Formula, Space group, Case, Theory, Remark, Result, experiment
Th2Se3, Pnma, -, DFT (r2SCAN), -, ΔHf -1.96 eV atom⁻¹, "formation enthalpy -936 kJ/mol (298 K, static bomb calorimetry)"
C₁₂Fe₄GeO₁₂S₄, "P1̄, no. 2", -, r2SCAN+rVV10, -, magnetic moment per atom 0.00 μ_B/atom, -
La₃GaTe₂ (lanthanum gallium telluride), "Fddd, no. 70", -, r2SCAN+rVV10, -, density 6.19 g/cm^3; energy relative to competing phases 33 meV/atom; E_coh per atom 4.91 eV atom⁻¹; DOS at EF 0.35 per eV per atom, -
Ca-Cu-Ga compound CaCu₂Ga₂, "P4/nmm, no. 129", -, DFT (r2SCAN), -, magnetic moment per atom 0.00 μ_B/atom, -
Zr-Pt-Ga compound Zr₄PtGa, "I422, no. 97", -, RPBE, -, Ead of H using RPBE -0.88 eV, -
ordered PdIn₀.₅Al₀.₅, "Fm3̄m, no. 225", -, DFT (r2SCAN), -, atomic volume 15.9 Å³ per atom, -
Fe4Al3Si, P-1, -, DFT (r2SCAN), -, magnetic moment per atom 0.00 μ_B/atom, -
NaAgO (sodium silver oxide), "I4/mmm, no. 139", -, DFT (r2SCAN), no self-trapped carrier was found, stabilisation energy of the self-trapped hole relative to the delocalised hole 0.00 eV, -
ordered Mg₀.₂₅Cd₀.₇₅Te, "Amm2, no. 38", -, r2SCAN+rVV10, -, ΔHf -0.65 eV atom⁻¹, -
Mg₂ScCr₃S₈ (magnesium scandium chromium sulfide), "R3̄m, no. 166", (0001) slab, DFT (r2SCAN), -, ΔE_ads of undissociated H₂ at the r²SCAN level -0.25 eV, -
Bi₇Ga₁₆CrS₃₂ (bismuth gallium chromium sulfide), "I4, no. 79", -, DFT (r2SCAN), -, atomic volume 24.5 Å³ per atom, -
SrZnCl₄ (strontium zinc chloride), "I4₁/a, no. 88", -, hybrid DFT (HSE06), -, atomic volume 25.8 Å³ per atom, -
Ag₂GeSTe₂, "Cmc2₁, no. 36", -, HSE06+D3, -, theoretical minimum vertical gap between the valence and conduction bands 1.10 eV; theoretical electronic band gap Eg with SOC included 0.80 eV; density 6.00 g/cm^3; energy relative to competing phases 84 meV/atom, -
Nb₁₀C₇ (niobium carbide), "C2/m, no. 12", (151) slab, DFT (r2SCAN), -, surface energy per unit area 2.07 J m⁻², -
cubic Zr2C, Fd-3m, -, DFT (r2SCAN), -, mean surface energy of the equilibrium morphology 1.994 J m⁻²; percentage of total facet area from the dominant form in the equilibrium morphology 65 %; Wulff shape flatness 1; elongation of the equilibrium morphology 1; sphericity of the Wulff shape 0.91; E_f of a 5 nm nanoparticle -0.454 eV atom⁻¹, -
TiTaN (titanium tantalum nitride), "Pmn2₁, no. 31", -, DFT (r2SCAN), -, shear modulus μ 150 GPa; modulus of elasticity 374 GPa, -